Calculated properties

## alpha-HFeO$_{2}$, Vac$_\text{H}^{0}$, 32-atom simulation cell
PBEsol results
net spin magnetization integrated over the cell: 1 Bohr magnetons
largest local magnetic moment (spin contribution): 3.540 Bohr magnetons